crystal & symmetry & case & functional & remark & result \\
\hline
amorphous In-Ga-O with In:Ga = 1:2 & - & O atom (bonded to 1 In and 2 Ga; to 3 Ga without the defect; 2.80 Å from the defect) at interstitial H (charge -1; as H on metal; nearest metals Ga at 1.5 Å, Ga at 2.2 Å, Ga at 2.8 Å, Ga at 3.1 Å and Ga at 3.7 Å) & r2SCAN meta-GGA & such values missed their lab check; a learned potential made the glass; usually not the lowest form at this charge; includes a lasting rearrangement of the glass; the sign means little, as η is near 1 & ¹⁷O quadrupole coupling C_Q (eQV_zz/h) -4.53 MHz; η (EFG) 0.90 \\
aqueous reaction of H$_3$PO$_4$ with Si(NH$_2$)$_2$F–NHSiH$_3$ (a molecular model of silicon nitride) to cleave the Si–N linkage & - & explicit solvation by 4 further H2O, 1 mol dm⁻³ etchant, by an associative mechanism & B3LYP-D4/C-PCM & this method missed its lab check; probably overstates the barrier, as another protonated group would leave first; ωB97M-V's Si-N barriers are far below those from measured etch rates & increase in Gibbs energy at 25 °C across the pair of points setting the barrier in ωB97M-V 35.2 kJ/mol \\
neutral F atom interacting with a neutral Na atom in vacuum & - & lowest potential curve found, separated-atom asymptote set to zero & scalar-relativistic CCSD(T) & not checked against measurements & E$_{int}$ at R = 1.5 Å -2.627 eV \\
amorphous SiO2 with 4.1 OH per nm² & - & reaction [C4H9O3P]H* + HfI4 → [C4H9O3P]HfI3* + HI at a full inhibitor layer of butylphosphonic acid (bound by BuPO3H2 + OH* → PC4H10O3* + H2O; 3.4 per nm²), 1.45 nm² cell & r²SCAN+rVV10 & one patch of a glass that a learned potential made; the slab has a lower form & partial charge of the reacting H atom at the transition state from Bader analysis 0.31 e; partial charge of the reacting O atom at the transition state from Bader analysis -1.48 e; partial charge of the reacting Hf atom at the transition state from Bader analysis 2.32 e; partial charge of the reacting I atom at the transition state from Bader analysis -0.32 e \\
adsorbed MoO$_2$F$_2$ on Mo(111) & - & - & RPBE//rev-vdW-DF2 & the same calculation in rev-vdW-DF2 missed its lab check & adsorption energy ΔE$_{ads}$ (exothermic negative) -3.85 eV; formation energy w.r.t. Mo(s) + HF(g) + H$_2$O(g) + H$_2$(g) -4.57 eV \\
alpha-quartz GeO$_2$ & P3$_1$21, No. 152 & nitrogen on the oxygen site, q = 0, S = 1/2, approximately C1 symmetry & r²SCAN on HSE06 geometries & - & combined contribution of all germanium atoms to the net spin magnetisation 0.00 electrons; combined contribution of all nitrogen atoms to the net spin magnetisation 0.91 electrons; combined contribution of all oxygen atoms to the net spin magnetisation 0.09 electrons \\
electron-impact fragmentation of IrCl₂(NH₂) gas into the anion IrCl₂⁻ and the cation NH₂⁺ & - & - & PBE0-D3(BJ)//ωB97X-D3(BJ) & not checked against measurements & reaction threshold energy from thermochemistry at 0 K 10.85 eV \\
cubic C & Fd-3m, No. 227 & (111) coherent twin boundary, periodic images 35 Å apart & HSE06 on r²SCAN geometries & not checked against measurements & calculated band gap of the perfect crystal 5.296 eV \\
gas-phase DEA pathway from Sb(SH)$_2$ to the fragment anion SH⁻ and its neutral counterpart Sb(SH) & - & - & CCSD(T)//ωB97X-D3(BJ) & not checked against measurements & reaction threshold energy from thermochemistry at 0 K 0.13 eV \\
adsorbed BCl$_3$ on Co(0001) & - & - & optB88-vdW//rev-vdW-DF2 & the same calculation in rev-vdW-DF2 missed its lab check on binding energies & Gibbs adsorption energy within the harmonic approximation at 200 °C and 10 Pa -0.03 eV; Gibbs adsorption energy within the harmonic approximation at 300 °C and 10 Pa 0.21 eV; Gibbs adsorption energy within the harmonic approximation at 400 °C and 10 Pa 0.45 eV \\
Ruddlesden-Popper Sr4Ti3O10 with 1 Hf for Ti in 2 formula units & - & stress-free, space group C2/m, the ideal Ruddlesden-Popper cell's axes a ≤ b & DFT-LDA & the same calculation in r2SCAN+rVV10 missed its lab check & soft TO mode frequency for E ∥ a 97 cm⁻¹; frequency of the soft mode polarized along b 116 cm⁻¹; soft-mode frequency ω$_s$ in the c direction 132 cm⁻¹; fractional soft-mode contribution to ε$_{ion}$ along a 0.10; fraction of the b-axis ionic permittivity due to the soft mode 0.51; soft-mode fraction of the ionic dielectric tensor component ε$_{ion}$,cc 0.18 \\
4-cation-layer free-standing (0001) slab of hexagonal wurtzite ZnO (P63mc) & - & 2×2 cell, adsorbates: OH⁻ (positive face) and H⁺ (negative face), coverage 2 per 36 Å² on each face & r²SCAN on r²SCAN+rVV10 geometries & not checked against measurements; rough, as the bare film leaves this phase & reaction energy ΔE per +/− charge pair deposited on the surfaces of the adsorbate-free slab, with H$_2$O as reactant (negative if downhill) -1.741 eV \\
4H-SiC & P63mc & Cu on C's site, on the 2a site with 4 Si neighbours at a mean 1.89 Å & DD-RSH-CAM & a further charge may be stable; a charge may not be stable; this method missed its lab check & lowest stable net charge -2 e \\
Ru(0001) fully covered with fcc-site H & - & surface Ru atom (bonded to 2 H and 9 Ru, and to O of the adsorbate; level with the adsorbate-free surface's top heavy atom; one of 3 alike) beside reacted acetone (turned into C3H7O (with H from the slab, on Ru)), 0.99 nm⁻² coverage & PBEsol ΔSCF on r²SCAN+rVV10 geometries & other products may be lower & Ru 3d5/2 binding energy (referenced to the Fermi level, calibrated to one measured line) 279.99 eV; Ru 3d5/2 binding energy shift relative to the substrate peak 0.00 eV \\
the gas-phase dissociative electron attachment e⁻ + tBuOH → tBu + OH⁻ & - & parent molecule: tert-butanol & B2GP-PLYP-D3(BJ)//ωB97X-D3(BJ) & not checked against measurements & reaction threshold energy from thermochemistry at 0 K 2.20 eV \\
SnO2 (P42/mnm) with Se on 2.08% of the O sites (1.1×10²¹ cm⁻³) & - & periodic array of neutral dopants, at the undoped r2SCAN lattice, site symmetry m, no spin-orbit coupling & r2SCAN meta-GGA & not checked against measurements; another form is close in energy, and other methods may prefer it & number of free carriers per dopant atom in the host bands 0.00 \\
AlN & - & vacancy-oxygen pair (V$_{Al}$–O$_{N}$), charge 0, spin 1, about Cs symmetry, nucleus: N with 3 Al at 1.82 to 1.83 Å, 3.36 Å from the atom with the most spin & r²SCAN on HSE06 geometries & in a test radical the isotropic part was over 25% off the all-electron value & isotropic hyperfine parameter A$_{iso}$ of ¹⁴N 14.1 MHz; nitrogen-14 anisotropic hyperfine parameter (A∥ − a)/2 7.02 MHz \\
amorphous InGaZnO4 with 6.9 OH per nm² & - & surface Zn atom (bonded to 4 O; 1.9 Å below the adsorbate-free surface's top heavy atom) beside reacted SiCl4 (split into Cl3Si (on O) and Cl (on Ga)), coverage 0.86 per nm² & r²SCAN ΔSCF on r²SCAN+rVV10 geometries & its lab check passed, but had no case like this; one small patch, and a learned potential made the glass; the surface is metastable, as it has a lower form; its calibration, in a metal, may not carry over; other products may be lower & Zn 2p3/2 XPS binding energy referred to the vacuum level of the surface before adsorption and calibrated to a single measured peak 1026.14 eV \\
second intermediate in the aqueous cleavage of the Si-O bond of SiF2-O in the ring SiF2O(SiH2O)3 (a cluster model of SiO2) by HF with H3O⁺ & - & 3 further explicit waters, etchant at 1 mol/L, its parts already together, associative path; at this point: adduct & B3LYP-D4/C-PCM & - & Si–O_LG distance (LG: leaving group) 1.621 Å \\
reaction RhCp(CO)2* + H* → Rh(CO)2* + CpH* on Si-terminated MnP-type RhSi(011) (axes b < a < c) & - & - & harmonic transition-state theory on RPBE//rev-vdW-DF2 & the path may rise further; a lower path, on which other bonds change too, may exist; only an estimate, as no saddle converged & log10 k$_{fwd}$ (s⁻¹ per site, unit coverages) at 200 °C -1.3; log10 k$_{fwd}$ (s⁻¹ per site, unit coverages) at 300 °C 1.1; log10 k$_{fwd}$ (s⁻¹ per site, unit coverages) at 400 °C 2.8; log10 of the reverse rate coefficient in s⁻¹ per surface site at 300 °C, for unit coverages of the reacting species -8.9 \\
β-Si$_3$N$_4$ & - & rhenium on the silicon site, spin state with total moment 0 μB for defect charge -1 and 1 μB for defect charge -2, metastable form of the defect at charge -2 & HSE06 hybrid DFT & one charge is never the lowest (negative U); the carrier changes its orbital on the way; from an extrapolated curve; such barriers missed their lab check, and real ones can be far lower & ΔE$_b$ for electron capture, q = -1 (classical, from potential energy curves along the configuration coordinate) 0.00 eV \\
alpha-Al$_2$O$_3$ & R-3c, No. 167 & phosphorus on the aluminum site, off-site P, q = -2, direction-averaged, carrier scattering not included & r²SCAN + T-matrix and Boltzmann transport & this method missed its lab check on dopants that give free carriers; the defect's scattering is probably a little low & lattice thermal conductivity at 300 K for a defect concentration of 1 × 10¹⁷ cm⁻³ 39.5 W m⁻¹ K⁻¹; lattice thermal conductivity (LTC) with 1 × 10^18 defects/cm^3 at T = 300 K 39.3 W m⁻¹ K⁻¹; lattice thermal conductivity at 300 K for a defect concentration of 1 × 10¹⁹ cm⁻³ 37.2 W m⁻¹ K⁻¹; lattice thermal conductivity κ$_L$ (300 K, 1e20 defects/cm³) 26.9 W m⁻¹ K⁻¹; lattice thermal conductivity at 300 K for a defect concentration of 1 × 10²¹ cm⁻³ 12.5 W m⁻¹ K⁻¹ \\
GaAl7N8 & Cm & Sb on Al's site, an ordered alloy, on the 4b site with 4 N neighbours at a mean 1.89 Å & HSE06 hybrid DFT & - & distance between Sb and its nearest neighbor N in the +2 charge state 1.96 Å; Sb displacement from the ideal lattice site, charge state +2 0.01 Å; distance between Sb and its nearest neighbor N in the +1 charge state 2.03 Å; Sb displacement from the ideal lattice site, charge state +1 0.14 Å; distance between Sb and its nearest neighbor N in the 0 charge state 2.06 Å; Sb displacement from the ideal lattice site, charge state 0 0.08 Å \\
the aqueous equilibrium [Zn(H2O)6]²⁺ + CH5N ⇌ [Zn(CH5N)(H2O)5]²⁺ + H2O & - & ligand, in any protonation state: methylamine & PBE0-D3(BJ)/SMD//B3LYP-D4 with no outer waters & the same calculation in ωB97M-V/SMD missed its lab check; the method's mean absolute error on like measurements is 8.8 log units & log K for binding at 25 °C 4.0 \\